Calculated properties

the reaction RhCl(PF3)2* → RhCl(PF3)* + PF3* on Rh(211) by optB88-vdW//rev-vdW-DF2 (remark: the same calculation in rev-vdW-DF2 missed its lab check; a bond is so stretched that an adsorbate may be little more than its pieces; it probably has a faster way to split; no saddle, as the path falls straight to the products) -> proposed-path barrier height above the adsorbed initial state 0.21 eV
interstitial hydrogen near the interfaces of SiO2 with the two polar faces of 4H-SiC (model 3), d = 4.9 Å into 4H-SiC, interface 1, 4H-SiC (0001) (Si face)/SiO2, q = +1: bonded to 1 C + 1 Si, q = -1: bonded to 3 Si by DFT (r2SCAN) (remark: one site in one model; a metastable level in HSE06; the same calculation in HSE06 missed its lab check) -> position of the +1/0 charge transition level relative to the valence-band maximum of 4H-SiC 1.95 eV, position of the 0/-1 charge transition level relative to the valence-band maximum of 4H-SiC 0.91 eV
As impurity at the Sigma 3 (112) symmetric tilt boundary about [1-10] in bcc Mo, areal solute density 1/0.73 nm⁻² by RPBE (remark: the same calculation in r2SCAN missed its lab check) -> segregation energy at the most stable site, relative to a substitutional site in bulk Mo (negative = favorable segregation) -0.37 eV
a-In–Ga–Zn–O with cation ratio In:Ga:Zn = 2:3:1, In atom (bonded to 6 O; 3.87 Å from the defect) at an O vacancy (charge +2; the missing O was bonded to 1 In and 2 Ga; nearest metals Ga at 1.9 Å, Ga at 2.3 Å, In at 2.5 Å, In at 3.0 Å and Ga at 3.2 Å) by LAK on r²SCAN geometries (remark: such values missed their lab check, which had only other elements; a learned potential made the glass) -> ¹¹⁵In quadrupolar coupling constant C_Q 58 MHz